When ZnSiPBi (space group I2₁2₁2₁) is calculated with HSE06, the calculated energy band gap is 0.5 eV.
We ran HSE06 on Rb₃AuBr₂ (space group Immm) and found that its calculated energy band gap is 3.8 eV.
We ran HSE06+D3(BJ) on In₂Bi₂Te₅ (space group P3̄m1) and found that its calculated energy band gap is 0.0 eV.
We ran B3PW91 on Hg₃Zn₂Te₅ (space group I4̄m2) (+2.4% uniaxial deformation along [001], cell otherwise fixed) and found that its calculated energy band gap is 0.8 eV.
When VCr7 (space group Pm-3) is calculated with HSE06, the calculated energy band gap is 0.0 eV.
When MgCd₇S₈ (space group P3m1) is calculated with GW (G0W0@r²SCAN), the calculated energy band gap is 2.5 eV.
When Mo₆RuAlC₄ (space group P6̄m2) is calculated with r²SCAN, the calculated energy band gap is 0.0 eV.
When BaMgCu₂P₂ (space group P3̄m1) (+1% equibiaxial strain in (112̄0), other strain components zero) is calculated with r²SCAN, the calculated energy band gap is 0.0 eV.